Calculated properties

At the r2SCAN level, Tm2BeB3C2 (Pmc21) shows a mean linear thermal expansion at 300 K in the full quasi-harmonic approximation by r2SCAN of 6.7 10⁻⁶/K, a lowest thermal expansion in any direction at 300 K by r2SCAN of 2.2 10⁻⁶/K and a highest thermal expansion in any direction at 300 K by r2SCAN of 11.8 10⁻⁶/K.

At the r2SCAN level, cubic barium fluoride (Fm-3m) shows a mean linear thermal expansion at 300 K in the full quasi-harmonic approximation by r2SCAN of 19.9 10⁻⁶/K and a share of the positive part of the expansion at 300 K that modes with a negative Grüneisen parameter cancel, by r2SCAN of 0.00 %.

At the r2SCAN level, HfZrNbAl (Amm2) shows a mean linear thermal expansion at 300 K in the full quasi-harmonic approximation by r2SCAN of 8.2 10⁻⁶/K, a share of the positive part of the expansion at 300 K that modes with a negative Grüneisen parameter cancel, by r2SCAN of 0.00 % and a mismatch between 8 × 10⁻⁶/K and the mean linear thermal expansion from 300 to 1000 K by r2SCAN of 0.5 10⁻⁶/K.

At the r2SCAN level, MnCu4Sn (F-43m) shows a mean linear thermal expansion at 300 K in the full quasi-harmonic approximation by r2SCAN of 18.6 10⁻⁶/K and a share of the positive part of the expansion at 300 K that modes with a negative Grüneisen parameter cancel, by r2SCAN of 0.00 %.

At the r2SCAN level, 2H delafossite copper aluminum oxide shows a mean linear thermal expansion at 300 K in the full quasi-harmonic approximation by r2SCAN of 6.6 10⁻⁶/K, a share of the positive part of the expansion at 300 K that modes with a negative Grüneisen parameter cancel, by r2SCAN of 0.00 % and a ratio of the lattice thermal conductivity to the linear expansion at 300 K in r2SCAN of 9.98 MW/m. Experiment gives CuAlO2 (delafossite, R-3m) a linear thermal expansion coefficient of 11 10⁻⁶/K (along a).

At the r2SCAN level, YRh(BO3)2 (R-3) shows a mean linear thermal expansion at 300 K in the full quasi-harmonic approximation by r2SCAN of 3.3 10⁻⁶/K and a share of the positive part of the expansion at 300 K that modes with a negative Grüneisen parameter cancel, by r2SCAN of 12 %.

At the r2SCAN level, DyMg3 (Fm-3m) shows a mean linear thermal expansion at 300 K in the full quasi-harmonic approximation by r2SCAN of 18.2 10⁻⁶/K, a share of the positive part of the expansion at 300 K that modes with a negative Grüneisen parameter cancel, by r2SCAN of 0.00 % and a product of Young's modulus and the square of r2SCAN's mean linear expansion at 300 K of 21.1 J/(m³ K²).

At the r2SCAN level, BaLa4Si3O13 (P63) shows a mean linear thermal expansion at 300 K in the full quasi-harmonic approximation by r2SCAN of 8.4 10⁻⁶/K and a share of the positive part of the expansion at 300 K that modes with a negative Grüneisen parameter cancel, by r2SCAN of 0.00 %.

According to r2SCAN, Al2WN4 (I-42d) has a mean linear thermal expansion at 300 K in the full quasi-harmonic approximation by r2SCAN of 1.6 10⁻⁶/K and a share of the positive part of the expansion at 300 K that modes with a negative Grüneisen parameter cancel, by r2SCAN of 27 %.

At the r2SCAN level, VCrAl2 (Fm-3m) shows a mean linear thermal expansion at 300 K in the full quasi-harmonic approximation by r2SCAN of 12.0 10⁻⁶/K and a share of the positive part of the expansion at 300 K that modes with a negative Grüneisen parameter cancel, by r2SCAN of 0.00 %.

According to r2SCAN, Be6SiO8 (P-42m) has a mean linear thermal expansion at 300 K in the full quasi-harmonic approximation by r2SCAN of 4.7 10⁻⁶/K, a share of the positive part of the expansion at 300 K that modes with a negative Grüneisen parameter cancel, by r2SCAN of 0.00 % and a ratio of the lattice thermal conductivity to the linear expansion at 300 K in r2SCAN of 22.26 MW/m.